First-principles data

Formula	Case	Functional	Remark	Result
bare Pnma-NiSi(010) (shortest cell edge along b)	surface Ni atom (bonded to H and 5 Si, and to Ge of the adsorbate; 0.2 Å above the adsorbate-free surface's top heavy atom) beside intact adsorbed GeH4, coverage = 0.89/nm2	r²SCAN ΔSCF on r²SCAN+rVV10 geometries	its lab check passed, but had no case like this; the thin slab distorts; the surface is metastable, as it has a lower form; partly dissociated, with a bond stretched by over 18%; its calibration, in a metal, may not carry over; at best metastable, as a reacted form is lower	Ni 2p3/2 binding energy (referenced to the Fermi level, calibrated to one measured line) 853.26 eV
bare NiAl(110)	surface Ni atom (bonded to 6 Al and 4 Ni, and to I of the adsorbate; 0.2 Å below the adsorbate-free surface's top heavy atom; one of 6 alike) beside reacted SiI4 (split into Si (on Al and Ni) and 4 × I (on Al and Ni)), coverage 1.08 per nm²	RPBE ΔSCF on r²SCAN+rVV10 geometries	its lab check passed, but had no case like this; other products may be lower	Ni 2p3/2 binding energy (referenced to the Fermi level, calibrated to one measured line) 852.80 eV; XPS chemical shift of Ni 2p3/2 from the substrate component -0.07 eV